Computed values

formula, space group, lab value, method, computed band gap E_g [eV]
S2SeY2, Immm, -, HSE06 hybrid DFT, 2.75
Ge3Si, P-4m2, -, HSE06 hybrid DFT, 0.91
O6Sc2W, P42/mnm, -, HSE06 hybrid DFT, 3.95
Mg5STe4, Immm, -, HSE06 hybrid DFT, 0.93
BFeMg2O5 ludwigite, -, -, HSE06 hybrid DFT, 3.41
AlAsO3, R-3, -, HSE06 hybrid DFT, 5.54
SrPb3S4, R-3m, -, HSE06 hybrid DFT, 1.43
Al4GaSb5, Imm2, "Al0.8Ga0.2Sb (alloy, F-43m): band gap 1.49 eV (300 K, cast ingot, p-type 8.6e17 to 2.8e18 cm-3, optical)", HSE06 hybrid DFT, 1.60